Within DFT (r2SCAN), tetragonal (P42/nmc) Hf0.5Zr0.5O2 (clamped to the polar phase's (111) plane at 0% biaxial strain, in its own lowest orientation, one quasi-random Hf16Zr16O64 cell) (remark: not checked against measurements) is found to have an average ion-clamped dielectric constant ε$_{∞}$ of 4.91.

Within r²SCAN+rVV10, wurtzite Al$_{0.83}$Sc$_{0.17}$N containing 50 at.% gallium relative to total cations (zero stress, one Ga$_{24}$Al$_{16}$Sc$_{8}$N$_{48}$ special quasirandom structure (SQS)) is found to have a density ρ of 4.742 g/cm³, an effective polar phonon frequency normal to the c axis of 583 1/cm and an effective frequency of polar phonons polarised along c of 526 1/cm.

wurtzite AlN with La on 8.33% of the cation sites ((0001) film at 0% biaxial strain, one quasi-random Al44La4N48 cell, single domain) was studied in DFT (r2SCAN) (remark: the same calculation in r2SCAN+rVV10 missed its lab check), where its substrate-clamped piezoelectric constant d$_{33}$,f in the out-of-plane direction equals 4.32 pm/V.

Within DFT (r2SCAN), an O atom (bonded to 2 In, 1 Ga and 1 Zn; 2.68 Å from the defect) at an O vacancy holding one H (charge -1; as H on metal; the missing O was bonded to 4 In; nearest metals In at 1.7 Å, In at 2.2 Å, In at 2.3 Å, In at 2.6 Å and In at 3.7 Å) in amorphous mixed oxide of indium, gallium and zinc in the atomic proportions 5:1:6 (remark: not checked against measurements; a learned potential made the glass; it may ionize in a larger cell; metals trap two of the electrons, and in HSE06 such forms are almost never as stable as charge +1; without the cell's charged background, about 0.2 eV higher per unit of positive charge; with the core hole its sign may differ) is found to have an O 1s XPS binding energy shift (initial-state approximation) referenced to the mean of all O sites in the defect-free film of 0.04 eV and an O 1s binding energy shift without final-state effects, relative to the same atom in the absence of the defect of -0.16 eV.

Al3Ni (Pnma) ((101) top surface, current along [010], single crystal with fully diffuse surfaces) was studied in r²SCAN + a Boltzmann size-effect model (remark: not checked against measurements; its bulk resistivity comes from a calculation that missed its lab check), where its 295 K resistivity of a 5 nm-thick film equals 23.4 μΩ·cm, its 295 K resistivity of a 10 nm-thick film equals 17.9 μΩ·cm and its 295 K resistivity of a 20 nm-thick film equals 14.9 μΩ·cm.

the aqueous conversion of [VF5(H2O)]²⁻ (octahedral, triplet) to [VF5]²⁻ (trigonal bipyramidal, triplet) (balanced by liquid water) was studied in r²SCAN-D4/SMD//B3LYP-D4 with no outer waters (remark: not checked against measurements), where its standard free energy change ΔG° at 25 °C equals 13.3 kJ/mol.

the gas-phase reaction Hf(SiMe3)(OMe)3 → Hf(OMe)3 + SiMe3 was studied in a collision-limit estimate on ωB97M-V//PBE0-D3(BJ) (remark: not checked against measurements), where its log10(k∞,max/s⁻¹) at 200 °C equals -9.4, its log10(k∞,max/s⁻¹) at 300 °C equals -4.1 and its log10(k∞,max/s⁻¹) at 400 °C equals -0.5.

Within r²SCAN ΔSCF on r²SCAN+rVV10 geometries, a Cl atom (in Cl2Si; bonded to Si; one of 2 alike) of reacted SiHCl3 (split into Cl2Si (on Ru), H (on Ru) and Cl (on Al and Ru)) on clean RuAl(110) surface (adsorbate coverage of 1.00 per nm²) (remark: its lab check passed, but had no case like this; other products may be lower) is found to have a binding energy of the Cl 2p3/2 photoemission line (zero at the Fermi level, calibrated using one measured line) of 198.57 eV.

Within transition-state theory on HSE06-D3(BJ)//r²SCAN+rVV10, the etch step (*Ge)SiH2F + H2O(g) → *GeH + SiH2F(OH)(g) (H2O breaking the last Si-Ge back bond) on slab of Ge(111) whose top-layer atoms are each capped with one H (cell area 1.25 nm²) (remark: r2SCAN+rVV10 missed its lab check on barriers) is found to have a base-10 logarithm of the reaction rate in s⁻¹ per unoccupied site, starting from the gaseous reactant at 1 Torr and 25 °C of -13.1, a base-10 logarithm of the reaction rate in s⁻¹ per unoccupied site, starting from the gaseous reactant at 1 Torr and 250 °C of -6.9, a base-10 logarithm of the reaction rate in s⁻¹ per unoccupied site, starting from the gaseous reactant at 1 Torr and 600 °C of -3.5, a log₁₀[k(25 °C)/s⁻¹] for reaction from the adsorbed complex of -5.6 and a log₁₀[k(250 °C)/s⁻¹] for reaction from the adsorbed complex of 1.9.

A Zn atom (bonded to 4 O; 3.11 Å from the defect) at interstitial H (charge -1; as a hydroxyl; nearest metals Ga at 2.4 Å, In at 2.5 Å, Zn at 2.6 Å, In at 2.7 Å and Zn at 2.7 Å) in amorphous InGaZnO$_{4}$ quenched at 270 K/ps was studied in DFT (r2SCAN) (remark: not checked against measurements; a learned potential made the glass; it may ionize in a larger cell; metals trap two of the electrons, and in HSE06 such forms are almost never as stable as charge +1; includes a lasting rearrangement of the glass; without the cell's charged background, about 0.2 eV higher per unit of positive charge; with the core hole its sign may differ), where its Zn 1s XPS binding energy shift (initial-state approximation) referenced to the mean of all Zn sites in the defect-free film equals 0.13 eV and its Zn 1s binding energy shift without final-state effects, relative to the same atom in the absence of the defect equals 0.20 eV.

Within harmonic transition-state theory on optB88-vdW//rev-vdW-DF2, the reaction Ru(EtCp)2* → Ru(cyclo[C(CHCH3)CHCHCHCH])(EtCp)* + H* on Ru(0001) precovered with 1.3 (EtCp) per nm² (supercell area of 1.59 nm²) (remark: the same calculation in rev-vdW-DF2 missed its lab check on clean surfaces' barriers; any barrier to entering the layer is left out; may be too fast, as any rise to the separated fragments isn't counted) is found to have a log10 of the reactive sticking probability at 300 °C, assuming no blocking by the layer of 0.0.

Within hybrid DFT (HSE06), Co on Ga's site in beta-Ga2O3 (C2/m) (in its lowest form at each charge) (remark: the spin is unsure; not checked against measurements) is found to have a lowest eigenvalue of the elastic dipole tensor in charge state 0 (positive for lattice expansion) of -5.2 eV, an intermediate principal elastic dipole component, charge 0 (sign convention: positive = expansive) of -4.8 eV and a highest principal component of the elastic dipole tensor, P$_{max}$ (charge state 0, positive for expansion of the host) of -4.5 eV.

Within r²SCAN+rVV10, the TiN/Al$_{0.67}$Sc$_{0.33}$N/TiN stack in short circuit ((0001)-oriented wurtzite film, Ti-terminated (111) electrodes) (8 cation monolayers, alloy ordered with zigzag chains of the minor cation, misfit taken up by straining the rocksalt TiN, atomically abrupt interfaces, no domain walls, numbering starts at the interface with negative polarization charge) (remark: not checked against measurements; the electrode is strained by up to 5.6%) is found to have an out-of-plane polar displacement of cations relative to anions in cation layer 1 of 0.63 Å, an out-of-plane polar displacement of cations relative to anions in cation layer 2 of 0.53 Å, an out-of-plane polar displacement of cations relative to anions in cation layer 3 of 0.53 Å, an out-of-plane polar displacement of cations relative to anions in cation layer 4 of 0.54 Å, an out-of-plane polar displacement of cations relative to anions in cation layer 5 of 0.54 Å and an out-of-plane polar displacement of cations relative to anions in cation layer 6 of 0.54 Å.

interstitial H near the interface of SiO$_{2}$ on the polar faces of GaN (in GaN, 4.8 Å from interface 2 on its N face (000$\bar{1}$) facing SiO$_{2}$, relaxed with 1 N bond(s) at charge +1 and 3 Ga bond(s) at charge -1) was studied in HISS (remark: one site in one model; a metastable level in HSE06; the same calculation in HSE06 missed its lab check), where its E$_{t}$ − E$_{v}$ (0/-1), GaN equals 2.24 eV.

the gas-phase dissociative ionization e⁻ + SnH2(tBu) → SnH(tBu)⁺ + H + 2 e⁻ was studied in CCSD(T)//ωB97X-D3(BJ) (remark: not checked against measurements), where its thermochemical threshold E$_{th}$(0 K) equals 9.56 eV.

Within r²SCAN+rVV10, wurtzite-structure GaN containing 25 at.% zinc and 25 at.% zirconium relative to total cations (cell and ions relaxed to zero stress, one Ga$_{24}$Zn$_{12}$Zr$_{12}$N$_{48}$ SQS cell, single ferroelectric domain) (remark: not checked against measurements) is found to have a stiffness coefficient C11 of 264 GPa, a stiffness coefficient C12 of 137 GPa, a stiffness coefficient C13 of 121 GPa, a stiffness coefficient C33 of 203 GPa and a stiffness coefficient C44 of 70 GPa.

Within RPBE, Si substituting for W at the coincidence interface of tetragonal WSi2(110) with Si-terminated 3C-SiC(111) (antisite areal density 1/0.71 nm⁻², 4:9 coincidence-site supercell, twisted by 0.2°, with -1.7% and -2.5% strain on SiC) (remark: not checked against measurements; an idealized interface, with no sites tried inside the SiC) is found to have a ΔE$_{seg}$ for the lowest-energy segregation site, bulk WSi$_{2}$ substitutional reference (negative = attractive) of -2.68 eV.

Within DFT (r2SCAN), Pt substituting for Si at the Lomer dislocation in Si (Fd$\bar{3}$m) (Burgers vector 1/2⟨110⟩, line along ⟨110⟩, glide plane (001), core structure: 5/7 ring, one defect per 15.4 Å of line) (remark: the crystal between the cell's cores is strongly sheared) is found to have a distance between platinum and its closest atom in the bulk, charge 0 of 2.33 Å, a Lowdin charge of Pt, bulk defect in charge state 0 of 0.39 e and a bulk defect relaxation volume (q = 0) of -2.2 Å^3.

gaseous TiF3(thf) (name: trifluoro(tetrahydrofuran)titanium) was studied in ωB97M-V//ωB97X-D3(BJ) (remark: not checked against measurements; a ground state's spin is unsure), where its EA_ad (anion is a loosely bound fragment complex) equals 0.30 eV.

the surface reaction W(OH)Cl$_{4}$_ads → WOCl$_{4}$_ads + H_ads on single-crystal W(110) was studied in harmonic transition-state theory on RPBE//rev-vdW-DF2, where its log₁₀ of the forward rate constant k$_{f}$ (s⁻¹) at 200 °C equals 7.3, its log₁₀ of the forward rate constant k$_{f}$ (s⁻¹) at 300 °C equals 8.3, its log₁₀ of the forward rate constant k$_{f}$ (s⁻¹) at 400 °C equals 9.1 and its log₁₀(k_−1/s⁻¹), reverse step, per site with θ = 1 for each reacting adsorbate, T = 300 °C equals 1.1.

Within r²SCAN+rVV10, polar orthorhombic (Pca21) HfO2 with Co on 9.38% of the cation sites and compensating vacancies on 4.69% of the O sites (stress-free, one quasi-random Hf29Co3O61 cell, lowest unconstrained path found for polarization reversal in 32 formula units) (remark: not checked against measurements) is found to have a ferroelectric switching barrier of 19.2 meV per formula unit.

A surface Ti atom (bonded to H and 3 O, and to 2 Cl and Mo of the adsorbate; 0.8 Å above the adsorbate-free surface's top heavy atom) beside intact adsorbed MoCl5 on O-terminated TiN(111) (1 ML of O on the sites of the next N layer, with H on one third of the O atoms) (adsorbate coverage of 1.08 per nm²) was studied in RPBE ΔSCF on r²SCAN+rVV10 geometries (remark: its lab check passed, but had no case like this; an idealized termination; may be in another magnetic state; its calibration, in a metal, may not carry over; a bond of the surface opens; may include a change of magnetic state), where its binding energy of the Ti 2p3/2 photoemission line (zero at the Fermi level, calibrated using one measured line) equals 454.91 eV.

AlH$_{3}$(OH$_{2}$)(g) dissociating to AlH$_{3}$(g) and H$_{2}$O(g) was studied in r²SCAN-D4//ωB97X-D3(BJ) (remark: not checked against measurements), where its bond dissociation energy at 0 K equals 0.80 eV.

Within a collision-limit estimate on r²SCAN-D4//PBE0-D3(BJ), the gas-phase reaction AgCl(thf) → AgCl + THF (thf: tetrahydrofuran) (remark: not checked against measurements) is found to have a log10(k∞,max/s⁻¹) at 200 °C of 5.9, a log10(k∞,max/s⁻¹) at 300 °C of 7.9 and a log10(k∞,max/s⁻¹) at 400 °C of 9.3.